Simulation summary

monoclinic IrMg17Zn11 in Cm, monoclinic was studied in r²SCAN, where its plasma frequency equals 4.00 eV, its rms Fermi velocity equals 6.15 ×10⁵ m/s, its resistivity times mean free path equals 19.9 ×10⁻¹⁶ Ω m², its lowest plasma frequency equals 3.90 eV, its highest plasma frequency equals 4.15 eV and its resistivity times mean free path along best axis equals 18.3 ×10⁻¹⁶ Ω m².
RbLiB2Cl8 in R-3 was studied in HSE, where its theoretical least direct gap equals 7.66 eV and its theoretical band gap with spin-orbit coupling equals 7.63 eV.
trigonal Hf3Mo2Pt in P-3m1, trigonal was studied in r²SCAN, where its plasma frequency equals 4.46 eV, its rms Fermi velocity equals 4.37 ×10⁵ m/s, its resistivity times mean free path equals 11.9 ×10⁻¹⁶ Ω m², its lowest plasma frequency equals 4.11 eV, its highest plasma frequency equals 4.62 eV and its resistivity times mean free path along best axis equals 11.1 ×10⁻¹⁶ Ω m².
Within r²SCAN, Yb3Co4Ge13 in Pm-3n is found to have a states at the Fermi level of 0.60 per eV per atom.